At the DFT-HSE06 level, ordered Li3Sb0.5As0.5 in P4/mmm, No. 123 shows a calculated electronic band gap of 1.37 eV.
According to GLLB-SC, MgCd5S2Te4 in P3m1, No. 156 (under an applied pressure of 6 GPa) has a calculated electronic band gap of 0.86 eV.
At the DFT-PBEsol level, silver metaphosphate in C2/m, No. 12 shows a calculated electronic band gap of 0.77 eV.
According to HLE17, RbAgZnSe2 (rubidium silver zinc selenide) in Cmme, No. 67 has a calculated electronic band gap of 2.52 eV.
According to DD-RSH-CAM, Ca2HgF6 (calcium mercury fluoride) in Immm, No. 71 has a calculated electronic band gap of 8.65 eV.
At the DFT-HSE06 level, ordered Mg0.4Cd0.6Se0.2Te0.8 in R3m, No. 160 (biaxially strained by +2.4% in the (10-10) plane, cell otherwise fixed) shows a calculated electronic band gap of 1.32 eV.
At the DFT-r2SCAN level, Sc4BiSb3 (scandium bismuth antimonide) in Cmmm, No. 65 shows a calculated electronic band gap of 0.00 eV.
At the rVV10 level, iodine in P2/c, No. 13 ((001) biaxial strain, ε = +1%) shows a calculated electronic band gap of 0.72 eV. Experimentally, unstrained I (Cmce) has a band gap of 1.25 eV.